Computed values

Crystal & Symmetry & Method & Bandgap difference (lowest direct − fundamental, DD-r2SCANH) [eV] \\
\hline
InTa3O9 & P21/m & DD-r2SCANH with spin-orbit coupling & 0.08 \\